Calculated properties

When monoclinic PbSi5N8 (space group No. 6) (on the lattice of GeSi5N8) is calculated with LDA, the average nearest-neighbour interatomic distance is 1.738 Å and the avg. NN distance at the Pb site (4 neighbors) is 2.055 Å.
When In2NP (space group P3m1) (+4.5% shear strain between [1-100] and [0001]) is calculated with PBE, the average nearest-neighbour interatomic distance is 2.294 Å, the shortest center-to-vertex distance in the N coordination polyhedron is 2.193 Å and the maximum first-shell bond length around nitrogen is 2.323 Å.
When tetragonal ordered W0.5Mo0.5O3 (space group No. 99) (+2% biaxial strain in the (001) plane, other dimensions held) is calculated with r2SCAN (remark: doubtful), the average nearest-neighbour interatomic distance is 1.829 Å and the shortest center-to-vertex distance in the Mo coordination polyhedron is 1.709 Å.
When monoclinic ordered TaTiSi1.5Ge0.5 (space group No. 6) (on the lattice of W2Ti2Si3Ge) is calculated with PBEsol, the average nearest-neighbour interatomic distance is 2.572 Å and the avg. NN distance at the Ta site (12 neighbors) is 2.795 Å.
When tetragonal ordered AlP0.5As0.5 (space group No. 115) (+3% shear strain between [001] and [110]) is calculated with PBE, the average nearest-neighbour interatomic distance is 2.415 Å, the shortest center-to-vertex distance in the As coordination polyhedron is 2.453 Å and the maximum first-shell bond length around arsenic is 2.475 Å.
When rhombohedral SnSi6Ge7 (space group No. 146) (+1.6% biaxial strain in the (0001) plane, other dimensions held) is calculated with PBEsol, the average nearest-neighbour interatomic distance is 2.437 Å, the shortest center-to-vertex distance in the Ge coordination polyhedron is 2.419 Å and the maximum first-shell bond length around germanium is 2.634 Å.
When orthorhombic Pd3TaTi2Ge3 (space group No. 38) (+3% biaxial strain in the (100) plane, other dimensions held) is calculated with r2SCAN, the average nearest-neighbour interatomic distance is 2.608 Å, the shortest center-to-vertex distance in the Pd coordination polyhedron is 2.508 Å and the maximum first-shell bond length around palladium is 3.147 Å.
We ran PBEsol on edgarbaileyite (Hg6Si2O7) (+1% uniaxial strain along [010], other dimensions held) and found that its average nearest-neighbour interatomic distance is 1.839 Å, its shortest center-to-vertex distance in the Si coordination polyhedron is 1.626 Å and its maximum first-shell bond length around silicon is 1.657 Å.
When HgCd2S2Se (space group P3m1) (on the lattice of HgZn2S2Se) is calculated with PBEsol, the average nearest-neighbour interatomic distance is 2.417 Å and the avg. NN distance at the Cd site (4 neighbors) is 2.445 Å.
We ran r2SCAN on tetragonal AlSiGeTaO8 (space group No. 119) (+1% biaxial strain in the (001) plane, other dimensions held) and found that its average nearest-neighbour interatomic distance is 1.737 Å, its shortest center-to-vertex distance in the Ge coordination polyhedron is 1.764 Å and its maximum first-shell bond length around germanium is 1.764 Å.
When rhombohedral RuBiO3 (space group No. 161) (+2.4% uniaxial strain along [0001], other dimensions held) is calculated with r2SCAN, the average nearest-neighbour interatomic distance is 2.127 Å, the shortest center-to-vertex distance in the O coordination polyhedron is 2.062 Å and the maximum first-shell bond length around oxygen is 2.074 Å.
When rhombohedral Pt2LaSi (space group No. 166) (+2% uniaxial strain along [11-20], other dimensions held) is calculated with PBEsol, the average nearest-neighbour interatomic distance is 2.656 Å, the shortest center-to-vertex distance in the La coordination polyhedron is 3.128 Å and the maximum first-shell bond length around lanthanum is 3.586 Å.
When SrYCo4C4 (space group F222) (-3% biaxial strain in the (001) plane, other dimensions held) is calculated with PBEsol, the average nearest-neighbour interatomic distance is 2.010 Å, the shortest center-to-vertex distance in the C coordination polyhedron is 1.838 Å and the maximum first-shell bond length around carbon is 1.941 Å.
When monoclinic AlGaInAs3 (space group No. 8) (on the lattice of InGaAlP3) is calculated with PBEsol, the average nearest-neighbour interatomic distance is 2.389 Å and the avg. NN distance at the As site (4 neighbors) is 2.423 Å.
We ran LDA on hexagonal VBC (space group No. 187) (on the lattice of MoBC) and found that its average nearest-neighbour interatomic distance is 1.887 Å and its avg. NN distance at the V site (12 neighbors) is 2.438 Å.
We ran PBEsol on a sheet of CuO and found that its average nearest-neighbour interatomic distance is 1.923 Å, its vertical height h between the lowest and highest atoms is 0.499 Å, its a-axis lattice constant is 3.814 Å and its avg. NN distance at the Cu site (4 neighbors) is 1.923 Å.
We ran PBE on a sheet of SnCd5O6 and found that its average nearest-neighbour interatomic distance is 2.199 Å, its vertical height h between the lowest and highest atoms is 1.963 Å, its a-axis lattice constant is 4.417 Å, its cell parameter along the b axis is 12.51 Å and its avg. NN distance at the Cd site (4 neighbors) is 2.238 Å.
When trigonal Ta2Hf3 (space group No. 156) (on the lattice of Ti3Ta2) is calculated with PBEsol, the average nearest-neighbour interatomic distance is 2.884 Å and the avg. NN distance at the Hf site (12 neighbors) is 2.903 Å.
When a sheet of CdI2 is calculated with PBEsol, the average nearest-neighbour interatomic distance is 2.976 Å, the vertical height h between the lowest and highest atoms is 3.412 Å, the a-axis lattice constant is 4.224 Å and the avg. NN distance at the Cd site (6 neighbors) is 2.976 Å.
When orthorhombic ordered Ga0.5Al0.5Bi (space group No. 26) (on the lattice of GaAlSb2) is calculated with r2SCAN, the average nearest-neighbour interatomic distance is 2.662 Å and the avg. NN distance at the Bi site (4 neighbors) is 2.667 Å.
When orthorhombic nickel germanide (space group No. 62) (on the lattice of NiSi) is calculated with PBEsol, the average nearest-neighbour interatomic distance is 2.265 Å and the avg. NN distance at the Ge site (8 neighbors) is 2.421 Å.
We ran PBE on rhombohedral lead hafnate (space group No. 160) (+2% biaxial strain in the (0001) plane, other dimensions held) and found that its average nearest-neighbour interatomic distance is 2.140 Å, its shortest center-to-vertex distance in the O coordination polyhedron is 2.057 Å and its maximum first-shell bond length around oxygen is 2.202 Å.
We ran r2SCAN on monoclinic Mo5NbN6 (space group No. 12) (+3% uniaxial strain along [001], other dimensions held) and found that its average nearest-neighbour interatomic distance is 2.175 Å, its shortest center-to-vertex distance in the Mo coordination polyhedron is 2.157 Å and its maximum first-shell bond length around molybdenum is 2.306 Å.
When a sheet of MoZrHfSe6 is calculated with PBE, the average nearest-neighbour interatomic distance is 2.628 Å, the vertical height h between the lowest and highest atoms is 3.226 Å, the a-axis lattice constant is 6.333 Å and the avg. NN distance at the Mo site (6 neighbors) is 2.613 Å.
When rhombohedral VTi3C2N2 (space group No. 160) (-4.5% biaxial strain in the (0001) plane, other dimensions held) is calculated with PBEsol, the average nearest-neighbour interatomic distance is 2.034 Å, the shortest center-to-vertex distance in the Ti coordination polyhedron is 2.031 Å and the maximum first-shell bond length around titanium is 2.071 Å.
When orthorhombic copper barium tin selenide (space group No. 40) (-3% biaxial strain in the (001) plane, other dimensions held) is calculated with PBE, the average nearest-neighbour interatomic distance is 2.562 Å, the shortest center-to-vertex distance in the Sn coordination polyhedron is 2.572 Å and the maximum first-shell bond length around tin is 2.591 Å.
When Na3Pb2 (space group C2/m) (+3% shear strain between [001] and [010]) is calculated with LDA, the average nearest-neighbour interatomic distance is 3.236 Å, the shortest center-to-vertex distance in the Pb coordination polyhedron is 3.218 Å and the maximum first-shell bond length around lead is 3.543 Å.
When W3MoO12 (space group P4mm) (+2% biaxial strain in the (001) plane, other dimensions held) is calculated with PBEsol, the average nearest-neighbour interatomic distance is 1.846 Å, the shortest center-to-vertex distance in the W coordination polyhedron is 1.759 Å and the maximum first-shell bond length around tungsten is 1.934 Å.
We ran PBE on epsilon-iron monosilicide (+1% biaxial strain in the (111) plane, other dimensions held) and found that its average nearest-neighbour interatomic distance is 2.288 Å, its shortest center-to-vertex distance in the Si coordination polyhedron is 2.277 Å and its maximum first-shell bond length around silicon is 2.789 Å.
We ran PBE on trigonal ordered Cd0.5Zn0.5S0.5Se0.5 (space group No. 156) (+2.25% shear strain between [0001] and [11-20]) and found that its average nearest-neighbour interatomic distance is 2.485 Å, its shortest center-to-vertex distance in the Se coordination polyhedron is 2.477 Å and its maximum first-shell bond length around selenium is 2.622 Å.
We ran PBE on orthorhombic NbZr2HfO8 (space group No. 25) (+1.6% uniaxial strain along [001], other dimensions held) and found that its average nearest-neighbour interatomic distance is 2.060 Å, its shortest center-to-vertex distance in the Hf coordination polyhedron is 2.061 Å and its maximum first-shell bond length around hafnium is 2.064 Å.
We ran PBE on CdIn2Se2Te2 (space group C2) (+3% uniaxial strain along [100], other dimensions held) and found that its average nearest-neighbour interatomic distance is 2.721 Å, its shortest center-to-vertex distance in the Te coordination polyhedron is 2.832 Å and its maximum first-shell bond length around tellurium is 2.863 Å.